Q: What does r2SCAN meta-GGA give for 99Ru Mössbauer spectroscopy of RuBe2 [#194]?
A: The δ_IS (Ru, rel. to Ru metal) is -0.19 mm/s, the Mössbauer quadrupole coupling of ruthenium is -0.02 mm/s, the electric field gradient (EFG) V_zz at ruthenium nuclei is -0.32 ×10²¹ V/m² and the η of the EFG at Ru is 0.00.

Task: estimate the r2SCAN meta-GGA result for 99Ru Mössbauer spectroscopy of RuPd3Al4 [#123].
Answer: δ_IS (Ru, rel. to Ru metal) -0.44 mm/s, Mössbauer quadrupole coupling of ruthenium 0.41 mm/s, electric field gradient (EFG) V_zz at ruthenium nuclei 5.23 ×10²¹ V/m² and η of the EFG at Ru 0.00

Q: What does r2SCAN meta-GGA give for 99Ru Mössbauer spectroscopy of Sc4RuRh3 [#47]?
A: The δ_IS (Ru, rel. to Ru metal) is -0.15 mm/s, the Mössbauer quadrupole coupling of ruthenium is -0.30 mm/s, the electric field gradient (EFG) V_zz at ruthenium nuclei is -3.85 ×10²¹ V/m² and the η of the EFG at Ru is 0.34.

Q: What does r2SCAN meta-GGA give for the 99Ru Mössbauer spectrum of Cr5RuRh6 [Immm]?
A: The δ_IS (Ru, rel. to Ru metal) is 0.00 mm/s, the Mössbauer quadrupole coupling of ruthenium is -0.15 mm/s, the electric field gradient (EFG) V_zz at ruthenium nuclei is -1.91 ×10²¹ V/m² and the η of the EFG at Ru is 0.11.

Task: estimate the r2SCAN meta-GGA result for 99Ru Mössbauer spectroscopy of CaRuIrB2 [#119].
Answer: δ_IS (Ru, rel. to Ru metal) -0.19 mm/s, Mössbauer quadrupole coupling of ruthenium 0.90 mm/s, electric field gradient (EFG) V_zz at ruthenium nuclei 11.6 ×10²¹ V/m² and η of the EFG at Ru 0.00

Task: estimate the r2SCAN+rVV10 result for 99Ru Mössbauer spectroscopy of C12H16Cl3N8Ru [#15].
Answer: δ_IS (Ru, rel. to Ru metal) -0.40 mm/s, Mössbauer quadrupole coupling of ruthenium -2.07 mm/s, electric field gradient (EFG) V_zz at ruthenium nuclei -26.8 ×10²¹ V/m² and η of the EFG at Ru 0.40

Q: What does r2SCAN meta-GGA give for the 99Ru Mössbauer spectrum of TaVRu2 [P4/mmm]?
A: The δ_IS (Ru, rel. to Ru metal) is 0.07 mm/s, the Mössbauer quadrupole coupling of ruthenium is -0.13 mm/s, the electric field gradient (EFG) V_zz at ruthenium nuclei is -1.68 ×10²¹ V/m² and the η of the EFG at Ru is 0.00.

Q: What does r2SCAN meta-GGA give for 99Ru Mössbauer spectroscopy of BaLaRuIn2 [#123]?
A: The δ_IS (Ru, rel. to Ru metal) is -0.41 mm/s, the Mössbauer quadrupole coupling of ruthenium is 0.93 mm/s, the electric field gradient (EFG) V_zz at ruthenium nuclei is 12.0 ×10²¹ V/m² and the η of the EFG at Ru is 0.00.

Q: What does r2SCAN meta-GGA give for 99Ru Mössbauer spectroscopy of VMn4Ru [#5]?
A: The δ_IS (Ru, rel. to Ru metal) is -0.24 mm/s, the Mössbauer quadrupole coupling of ruthenium is 0.26 mm/s, the electric field gradient (EFG) V_zz at ruthenium nuclei is 3.32 ×10²¹ V/m² and the η of the EFG at Ru is 0.11.

Task: estimate the r2SCAN meta-GGA result for 99Ru Mössbauer spectroscopy of Sc2RuCu [#123].
Answer: δ_IS (Ru, rel. to Ru metal) 0.04 mm/s, Mössbauer quadrupole coupling of ruthenium -0.67 mm/s, electric field gradient (EFG) V_zz at ruthenium nuclei -8.68 ×10²¹ V/m² and η of the EFG at Ru 0.00

Task: estimate the r2SCAN meta-GGA result for 99Ru Mössbauer spectroscopy of K2RuONCl5 (potassium pentachloronitrosylruthenate(II)) [#62].
Answer: δ_IS (Ru, rel. to Ru metal) -0.35 mm/s, Mössbauer quadrupole coupling of ruthenium 0.31 mm/s, electric field gradient (EFG) V_zz at ruthenium nuclei 4.05 ×10²¹ V/m² and η of the EFG at Ru 0.19

Task: estimate the r2SCAN meta-GGA result for 99Ru Mössbauer spectroscopy of NaRu(PO4)2 [#148].
Answer: δ_IS (Ru, rel. to Ru metal) 0.00 mm/s, Mössbauer quadrupole coupling of ruthenium -0.15 mm/s, electric field gradient (EFG) V_zz at ruthenium nuclei -1.97 ×10²¹ V/m² and η of the EFG at Ru 0.38

Task: estimate the r2SCAN+rVV10 result for the 99Ru Mössbauer spectrum of Ba2RuCuN [P4/mmm].
Answer: δ_IS (Ru, rel. to Ru metal) 0.10 mm/s, Mössbauer quadrupole coupling of ruthenium -1.84 mm/s, electric field gradient (EFG) V_zz at ruthenium nuclei -23.8 ×10²¹ V/m² and η of the EFG at Ru 0.00

Q: What does r2SCAN+rVV10 give for 99Ru Mössbauer spectroscopy of Y5RuBi2 [#62]?
A: The δ_IS (Ru, rel. to Ru metal) is 0.33 mm/s, the Mössbauer quadrupole coupling of ruthenium is 0.38 mm/s, the electric field gradient (EFG) V_zz at ruthenium nuclei is 4.86 ×10²¹ V/m² and the η of the EFG at Ru is 0.75.

Q: What does r2SCAN meta-GGA give for 99Ru Mössbauer spectroscopy of RuGa [#12]?
A: The δ_IS (Ru, rel. to Ru metal) is -0.41 mm/s, the Mössbauer quadrupole coupling of ruthenium is -0.07 mm/s, the electric field gradient (EFG) V_zz at ruthenium nuclei is -0.86 ×10²¹ V/m² and the η of the EFG at Ru is 0.49.

Task: estimate the r2SCAN meta-GGA result for 99Ru Mössbauer spectroscopy of RuIrGe2 [#26].
Answer: δ_IS (Ru, rel. to Ru metal) -0.58 mm/s, Mössbauer quadrupole coupling of ruthenium 0.41 mm/s, electric field gradient (EFG) V_zz at ruthenium nuclei 5.23 ×10²¹ V/m² and η of the EFG at Ru 0.82

Task: estimate the r2SCAN meta-GGA result for 99Ru Mössbauer spectroscopy of Ru2NbAl [#123].
Answer: δ_IS (Ru, rel. to Ru metal) -0.20 mm/s, Mössbauer quadrupole coupling of ruthenium -0.32 mm/s, electric field gradient (EFG) V_zz at ruthenium nuclei -4.15 ×10²¹ V/m² and η of the EFG at Ru 0.00

Q: What does r2SCAN meta-GGA give for the 99Ru Mössbauer spectrum of FeRuAlSi [F-43m]?
A: The δ_IS (Ru, rel. to Ru metal) is -0.28 mm/s, the Mössbauer quadrupole coupling of ruthenium is -0.02 mm/s, the electric field gradient (EFG) V_zz at ruthenium nuclei is -0.31 ×10²¹ V/m² and the η of the EFG at Ru is 0.00.

Task: estimate the r2SCAN meta-GGA result for the 99Ru Mössbauer spectrum of Ba2HoRuO6 [Fm-3m].
Answer: δ_IS (Ru, rel. to Ru metal) 0.08 mm/s and Mössbauer quadrupole coupling of ruthenium 0.00 mm/s

Task: estimate the r2SCAN meta-GGA result for 99Ru Mössbauer spectroscopy of TaRuBe [#189].
Answer: δ_IS (Ru, rel. to Ru metal) 0.04 mm/s, Mössbauer quadrupole coupling of ruthenium 0.63 mm/s, electric field gradient (EFG) V_zz at ruthenium nuclei 8.16 ×10²¹ V/m² and η of the EFG at Ru 0.67

Task: estimate the r2SCAN+rVV10 result for 99Ru Mössbauer spectroscopy of BaRuInP [#129].
Answer: δ_IS (Ru, rel. to Ru metal) -0.39 mm/s, Mössbauer quadrupole coupling of ruthenium 0.30 mm/s, electric field gradient (EFG) V_zz at ruthenium nuclei 3.85 ×10²¹ V/m² and η of the EFG at Ru 0.00

Q: What does r2SCAN meta-GGA give for 99Ru Mössbauer spectroscopy of RuRhPt [#107]?
A: The δ_IS (Ru, rel. to Ru metal) is -0.11 mm/s, the Mössbauer quadrupole coupling of ruthenium is -0.11 mm/s, the electric field gradient (EFG) V_zz at ruthenium nuclei is -1.37 ×10²¹ V/m² and the η of the EFG at Ru is 0.00.

Task: estimate the r2SCAN meta-GGA result for 99Ru Mössbauer spectroscopy of HfMnRuPt [#216].
Answer: δ_IS (Ru, rel. to Ru metal) -0.36 mm/s and Mössbauer quadrupole coupling of ruthenium 0.00 mm/s

Task: estimate the r2SCAN meta-GGA result for 99Ru Mössbauer spectroscopy of CaRu4P3 [#123].
Answer: δ_IS (Ru, rel. to Ru metal) -0.47 mm/s, Mössbauer quadrupole coupling of ruthenium 0.20 mm/s, electric field gradient (EFG) V_zz at ruthenium nuclei 2.60 ×10²¹ V/m² and η of the EFG at Ru 0.45

Q: What does r2SCAN meta-GGA give for 99Ru Mössbauer spectroscopy of Zr3RuZn2 [#164]?
A: The δ_IS (Ru, rel. to Ru metal) is 0.12 mm/s, the Mössbauer quadrupole coupling of ruthenium is 0.11 mm/s, the electric field gradient (EFG) V_zz at ruthenium nuclei is 1.40 ×10²¹ V/m² and the η of the EFG at Ru is 0.00.

Task: estimate the r2SCAN meta-GGA result for 99Ru Mössbauer spectroscopy of MgRu2As2 [#139].
Answer: δ_IS (Ru, rel. to Ru metal) -0.59 mm/s, Mössbauer quadrupole coupling of ruthenium -0.06 mm/s, electric field gradient (EFG) V_zz at ruthenium nuclei -0.76 ×10²¹ V/m² and η of the EFG at Ru 0.00

Task: estimate the r2SCAN meta-GGA result for the 99Ru Mössbauer spectrum of Ta3RuAl2C [Fd-3m].
Answer: δ_IS (Ru, rel. to Ru metal) -0.08 mm/s, Mössbauer quadrupole coupling of ruthenium -0.29 mm/s, electric field gradient (EFG) V_zz at ruthenium nuclei -3.75 ×10²¹ V/m² and η of the EFG at Ru 0.00

Task: estimate the r2SCAN meta-GGA result for 99Ru Mössbauer spectroscopy of NbMnRuGe [#216].
Answer: δ_IS (Ru, rel. to Ru metal) -0.35 mm/s and Mössbauer quadrupole coupling of ruthenium 0.00 mm/s

Task: estimate the r2SCAN meta-GGA result for 99Ru Mössbauer spectroscopy of MoCr4Ru [#216].
Answer: δ_IS (Ru, rel. to Ru metal) -0.04 mm/s and Mössbauer quadrupole coupling of ruthenium 0.00 mm/s

Task: estimate the r2SCAN meta-GGA result for 99Ru Mössbauer spectroscopy of Ru2Zn2P [#127].
Answer: δ_IS (Ru, rel. to Ru metal) -0.47 mm/s, Mössbauer quadrupole coupling of ruthenium -0.29 mm/s, electric field gradient (EFG) V_zz at ruthenium nuclei -3.75 ×10²¹ V/m² and η of the EFG at Ru 0.30

Task: estimate the r2SCAN meta-GGA result for the 99Ru Mössbauer spectrum of Y2RuSi2 [P4/mbm].
Answer: δ_IS (Ru, rel. to Ru metal) -0.38 mm/s, Mössbauer quadrupole coupling of ruthenium 0.57 mm/s, electric field gradient (EFG) V_zz at ruthenium nuclei 7.39 ×10²¹ V/m² and η of the EFG at Ru 0.00

Q: What does r2SCAN meta-GGA give for the 99Ru Mössbauer spectrum of YNiRuP2 [I-4m2]?
A: The δ_IS (Ru, rel. to Ru metal) is -0.43 mm/s, the Mössbauer quadrupole coupling of ruthenium is -0.19 mm/s, the electric field gradient (EFG) V_zz at ruthenium nuclei is -2.51 ×10²¹ V/m² and the η of the EFG at Ru is 0.00.